Task: estimate the r2SCAN result for GdB₂C (Pmma).
Answer: heat of formation -0.50 eV/atom

Task: estimate the r²SCAN+rVV10 result for NiTcO₃ (R-3).
Answer: heat of formation -1.49 eV/atom

Q: What does r²SCAN+U give for Co₅Al₃O₁₂ (C2/m)?
A: The heat of formation is -1.92 eV/atom.

Task: estimate the r2SCAN result for IrPtAl2 (P4/mmm).
Answer: heat of formation -1.00 eV/atom

Task: estimate the r²SCAN+rVV10 result for Be2HfS4 (P-3m1).
Answer: heat of formation -1.39 eV/atom

Q: What does r²SCAN+rVV10 give for CaSb2O4 (C2/m)?
A: The heat of formation is -2.06 eV/atom.

Q: What does PBE give for Ag₃Hf₂F₁₄ (C2/m)?
A: The heat of formation is -2.49 eV/atom.

Task: estimate the r²SCAN+rVV10 result for Bi₄O₅Te (P1).
Answer: heat of formation -1.14 eV/atom

Q: What does r2SCAN give for Cs₃AgPt₂Te₄ (Immm)?
A: The heat of formation is -0.79 eV/atom.

Q: What does r2SCAN give for Ti₂MoRu (Fm-3m)?
A: The heat of formation is -0.41 eV/atom.

Task: estimate the PBE result for DyRuB₄ (Cmmm).
Answer: heat of formation -0.63 eV/atom

As measured, CaWO4 (scheelite, I41/a) has a formation enthalpy of -1645.2 kJ/mol (298.15 K).
Q: What does HSE06 give for CaWO₄ (I4₁/amd)?
A: The heat of formation is -2.63 eV/atom.